SrPdH (P4/mmm) | r²SCAN | density 6.10 g/cm³ | energy above competing phases 90 meV/atom | cohesive energy 3.31 eV/atom | states at Fermi level 0.30 per eV per atom
MgPdAs (F-43m) | r²SCAN | density 6.21 g/cm³ | cohesive energy 3.49 eV/atom | states at Fermi level 0.46 per eV per atom
BaY2NiO5 (Immm) | r2SCAN+U | density 6.11 g/cm³ | energy above competing phases 9 meV/atom
Li3AgH2 (P-3m1) | vdW-DF3-opt2 | density 3.35 g/cm³ | energy above competing phases 49 meV/atom | states at Fermi level 0.13 per eV per atom
K2Se2 (Cmce) | r2SCAN+rVV10 | density 2.99 g/cm³ | cohesive energy 2.90 eV/atom
CsCd5Tl4 (P6mm) | r²SCAN | density 7.91 g/cm³ | energy above competing phases 63 meV/atom | cohesive energy 1.46 eV/atom | states at Fermi level 0.52 per eV per atom
Bi2WO6 (Pca21) | r²SCAN | density 9.28 g/cm³ | energy above competing phases -44 meV/atom | cohesive energy 5.13 eV/atom; vs experiment: density = 9.5 g/cm³
MgTiF6 (R-3) | r²SCAN | density 2.93 g/cm³ | energy above competing phases -63 meV/atom | cohesive energy 5.22 eV/atom